CaPbSe2 [P4/mmm] / GLLB-SC / calculated E_g^dir 1.371 eV
germanium selenide (GeSe), ultrathin sheet / HSEsol / calculated E_g^dir 1.215 eV